Zn4SSe2Te (space group P3m1), ε_biax = +2.4% in the (0001) plane | GW (G0W0 from PBE) | theoretical band gap 1.2 eV